Calculated properties

Compound & Case & Method & Remark & IR intensity per cell with the field normal to the surface [km/mol] \\
\hline
α-cristobalite SiO2(101) with 4.9 single silanols per nm² & band of the O-H stretch of weakly hydrogen-bonded OH bonded to Si (the lower in wavenumber of 2 such; 2 modes per cell) at the reacting site before the step Ru(chd)(CO)3 → Ru(chd)(CO)2* + CO (chd = 1,3-cyclohexadiene), 1.6 nm² cell & rev-vdW-DF2 & not checked against measurements & 32 \\